Simulation summary

[HSE06] palladium diselenide in C2/c, no. 15, (110) slab, terminated by half a plane of Pd, with Se beneath, from the bulk band edges: CBM depth below vacuum = 4.88 eV [observed: PdSe2 (Pbca): electron affinity 4.35 eV (nanostructure, 10.5 nm thick nanosheet)]
[HSE06] inverse spinel copper(II) gallate in Imma, no. 74, (100) slab, terminated by half a plane of CuO2, with Ga2O2 beneath, from the bulk band edges: CBM depth below vacuum = 4.44 eV
[r2SCAN+rVV10] ordered In0.5Al0.5Sb in R3m, no. 160, (11-20) slab, InAlSb2-terminated, with InAlSb2 beneath, from the bulk band edges: CBM depth below vacuum = 3.83 eV
[HSE06] ordered Ga0.75Al0.25P in I-42m, no. 121, (102) slab, Ga3AlP4-terminated, with Ga3AlP4 beneath, from the bulk band edges: CBM depth below vacuum = 3.60 eV